1. HfNi4Si2 (P42/mnm): r2SCAN meta-GGA interband ε2 (0.5 eV) 122, interband ε2 (0.75 eV) 57, interband ε2 (1 eV) 29, interband ε2 (1.25 eV) 28, interband ε2 (1.5 eV) 30, interband ε2 (2 eV) 16
2. Au2Ba3Sn7 (Cmmm, orthorhombic): r2SCAN meta-GGA interband ε2 (3 eV) 12, interband ε2 (5 eV) 4.7
3. Ca4PdGe (C2/c): r2SCAN meta-GGA interband ε2 (0.5 eV) 42, interband ε2 (0.75 eV) 29, interband ε2 (1 eV) 21, interband ε2 (1.25 eV) 15, interband ε2 (1.5 eV) 15, interband ε2 (2 eV) 13
4. Ba2C2Rh (P-3m1, trigonal): r2SCAN meta-GGA interband ε2 (0.5 eV) 13, interband ε2 (0.75 eV) 3.3, interband ε2 (1 eV) 1.9, interband ε2 (1.25 eV) 2.1, interband ε2 (1.5 eV) 4.6, interband ε2 (2 eV) 6.7
5. RhIrPd (Pmmn): r2SCAN meta-GGA interband ε2 (3 eV) 13, interband ε2 (5 eV) 4.4
6. La3MgO (Pm-3m, cubic): r2SCAN+rVV10 interband ε2 (0.5 eV) 28, interband ε2 (0.75 eV) 31, interband ε2 (1 eV) 23, interband ε2 (1.25 eV) 21, interband ε2 (1.5 eV) 22, interband ε2 (2 eV) 19
7. C4NTi5 (Immm, orthorhombic): r2SCAN meta-GGA interband ε2 (0.5 eV) 22, interband ε2 (0.75 eV) 15, interband ε2 (1 eV) 12, interband ε2 (1.25 eV) 9.9, interband ε2 (1.5 eV) 10, interband ε2 (2 eV) 15
8. ScZnGa6 (Cmmm): r2SCAN meta-GGA interband ε2 (0.5 eV) 182, interband ε2 (0.75 eV) 113, interband ε2 (1 eV) 69, interband ε2 (1.25 eV) 55, interband ε2 (1.5 eV) 48, interband ε2 (2 eV) 32
9. LaNi2Al9 (I41/amd): r2SCAN meta-GGA interband ε2 (0.5 eV) 132, interband ε2 (0.75 eV) 82, interband ε2 (1 eV) 58, interband ε2 (1.25 eV) 49, interband ε2 (1.5 eV) 34, interband ε2 (2 eV) 28
10. Co2P4Sr (I4/mmm, tetragonal): r2SCAN meta-GGA interband ε2 (0.5 eV) 32, interband ε2 (0.75 eV) 18, interband ε2 (1 eV) 12, interband ε2 (1.25 eV) 11, interband ε2 (1.5 eV) 9.0, interband ε2 (2 eV) 14
11. Ir3NiRu2 (P21/m, monoclinic): r2SCAN meta-GGA interband ε2 (3 eV) 21, interband ε2 (5 eV) 6.1
12. LiSe3TeTl (Cmcm, orthorhombic): r2SCAN+rVV10 interband ε2 (3 eV) 13, interband ε2 (5 eV) 6.8
13. Al3Pt2Sr (C2/m, monoclinic): r2SCAN meta-GGA interband ε2 (0.5 eV) 115, interband ε2 (0.75 eV) 69, interband ε2 (1 eV) 46, interband ε2 (1.25 eV) 32, interband ε2 (1.5 eV) 20, interband ε2 (2 eV) 11
14. CaY5Al4 (P4/mmm): r2SCAN meta-GGA interband ε2 (3 eV) 12, interband ε2 (5 eV) 4.0
15. NdPtGa (Pnma): r2SCAN meta-GGA interband ε2 (0.5 eV) 88, interband ε2 (0.75 eV) 63, interband ε2 (1 eV) 48, interband ε2 (1.25 eV) 31, interband ε2 (1.5 eV) 18, interband ε2 (2 eV) 12
16. LaY3Co (Pm-3m): r2SCAN meta-GGA interband ε2 (0.5 eV) 74, interband ε2 (0.75 eV) 38, interband ε2 (1 eV) 24, interband ε2 (1.25 eV) 18, interband ε2 (1.5 eV) 19, interband ε2 (2 eV) 19
17. Sr2CaPd4Bi3 (P-4m2): r2SCAN+rVV10 interband ε2 (3 eV) 11, interband ε2 (5 eV) 6.1
18. Ba2Ga3Si (P-6m2, hexagonal): r2SCAN meta-GGA interband ε2 (0.5 eV) 21, interband ε2 (0.75 eV) 16, interband ε2 (1 eV) 14, interband ε2 (1.25 eV) 14, interband ε2 (1.5 eV) 11, interband ε2 (2 eV) 8.1
19. CaRh3Si7 (R-3c): r2SCAN meta-GGA interband ε2 (3 eV) 21, interband ε2 (5 eV) 15
20. Ge2IrLaY (C2/m, monoclinic): r2SCAN meta-GGA interband ε2 (0.5 eV) 49, interband ε2 (0.75 eV) 32, interband ε2 (1 eV) 23, interband ε2 (1.25 eV) 17, interband ε2 (1.5 eV) 16, interband ε2 (2 eV) 15
21. Al4Ni3Pd (P4/mmm, tetragonal): r2SCAN meta-GGA interband ε2 (0.5 eV) 18, interband ε2 (0.75 eV) 4.9, interband ε2 (1 eV) 2.1, interband ε2 (1.25 eV) 2.5, interband ε2 (1.5 eV) 3.7, interband ε2 (2 eV) 4.9
22. Sc4HfPd5 (P4/mmm): r2SCAN meta-GGA interband ε2 (3 eV) 4.2, interband ε2 (5 eV) 14
23. EuPt2Si2 (I4/mmm, tetragonal): r2SCAN meta-GGA interband ε2 (3 eV) 7.1, interband ε2 (5 eV) 6.6
24. P2Rh5Sc2 (P4/mmm, tetragonal): r2SCAN meta-GGA interband ε2 (0.5 eV) 67, interband ε2 (0.75 eV) 46, interband ε2 (1 eV) 34, interband ε2 (1.25 eV) 34, interband ε2 (1.5 eV) 39, interband ε2 (2 eV) 24